DFT results

At the DFT (PBEsol) level, tetragonal Co4 Fe7 Ni3 [P4mm] shows a density of states within about 0.4 eV of the Fermi energy of 1.059 states/eV per atom, a spin polarisation in the vicinity of the Fermi level of -68.08 % and a largest atomic spin magnetic moment of 2.705 Bohr magnetons. At the DFT (r2SCAN) level, monoclinic C6 Mo1 Si2 Ti3 [C2] shows a density of states within about 0.4 eV of the Fermi energy of 0.433 states/eV per atom. At the DFT (r2SCAN) level, trigonal Ge2 In1 Sb1 Te5 [P3m1] (biaxially strained by -1.2% in the (0001) plane) shows a density of states within about 0.4 eV of the Fermi energy of 0.247 states/eV per atom. At the optB86b-vdW level, orthorhombic Fe1 Mn1 Pt2 [Pmmm] shows a density of states within about 0.4 eV of the Fermi energy of 0.704 states/eV per atom and a largest atomic spin magnetic moment of 3.363 Bohr magnetons. At the DFT (PBE) level, hexagonal C2 Ta1 W3 [P63/mmc] (at 4 gigapascals) shows a density of states within about 0.4 eV of the Fermi energy of 0.643 states/eV per atom. At the LAK level, IrPdNi6Si8 [Pm] shows a density of states within about 0.4 eV of the Fermi energy of 0.257 states/eV per atom. According to DFT (PBE), cubic Ni1 Se2 [Pa-3] has a density of states within about 0.4 eV of the Fermi energy of 0.603 states/eV per atom. At the MS2 level, NiIr [Fd-3m] (remark: doubtful: the average over energy may be far from the value at the Fermi level itself, and can even change the other way) shows a density of states within about 0.4 eV of the Fermi energy of 0.962 states/eV per atom. According to DFT (PBEsol), TiZr2Ta5Si4 [Cmm2] (-3% uniaxial strain along [010], other dimensions held) has a density of states within about 0.4 eV of the Fermi energy of 0.573 states/eV per atom, a strain energy of 17.34 meV atom⁻¹ and a uniaxial tensile stress (negative in compression) of -11.69 GPa. At the DFT (PBE) level, orthorhombic Nb3 O8 Zr1 [Cmmm] (remark: doubtful: the average over energy may be far from the value at the Fermi level itself, and can even change the other way) shows a density of states within about 0.4 eV of the Fermi energy of 0.830 states/eV per atom. According to DFT (PBEsol), cubic Nb3 O8 Ti1 [P-43m] (in the unit cell of Hf3TiO8) has a density of states within about 0.4 eV of the Fermi energy of 0.630 states/eV per atom. According to DFT (PBE), simple cubic Sn has a density of states within about 0.4 eV of the Fermi energy of 0.584 states/eV per atom. According to LAK, monoclinic Hf1 Si4 Ti3 [Pm] (sheared by +2.25% between the [100] and [010] axes) has a density of states within about 0.4 eV of the Fermi energy of 0.333 states/eV per atom. According to DFT (PBE), trigonal Hf1 N3 Nb1 Zr1 [P3m1] (biaxially strained by +2.4% in the (10-10) plane) has a density of states within about 0.4 eV of the Fermi energy of 0.400 states/eV per atom, a strain energy of 18.10 meV atom⁻¹ and a half-trace of the in-plane stress tensor (compression negative) of 10.28 GPa. At the DFT (r2SCAN) level, monoclinic C1 Cr1 N1 Ti1 [Cm] shows a density of states within about 0.4 eV of the Fermi energy of 0.155 states/eV per atom and a largest atomic spin magnetic moment of 2.300 Bohr magnetons. According to optB86b-vdW, HfV4S5Se5 [P3m1] (at 2 GPa) has a density of states within about 0.4 eV of the Fermi energy of 0.625 states/eV per atom, a spin polarisation in the vicinity of the Fermi level of 14.09 % and a largest atomic spin magnetic moment of 0.746 Bohr magnetons.